When Ti4Ta5Nb4 (space group C2/m) is calculated with r2SCAN, the minimum Ta–Nb interatomic distance is 2.78 Å, the minimum Ti–Nb interatomic distance is 2.80 Å and the first-neighbor distance r(Ta–Ta) is 2.83 Å.
We ran r2SCAN+U on V(SO4)F (space group P-1) and found that its hole effective mass along a direction 9° from [1−11] is 2.2 m_e, its hole effective mass along a direction 31° from [110] is 3.1 m_e and its hole effective mass along a direction 11° from [1−1−1] is 10 m_e.